gaseous RuH2(PF3)3⁻, doublet, anion of: dihydridotris(trifluorophosphine)ruthenium by ωB97X-D3(BJ) -> Hirshfeld spin population on each trifluorophosphine ligand 0.10